Computed values

Compound; Space group; Case; Theory; Defect bond length d_F-Si from a single-k-point calculation in the 64-site supercell [angstrom]; Total magnetic moment (spin contribution) [μ_B]
diamond cubic Si; Fd-3m; Zn on Si's site next to interstitial F, charge 0, Cs symmetry; r2SCAN meta-GGA; 1.647; 1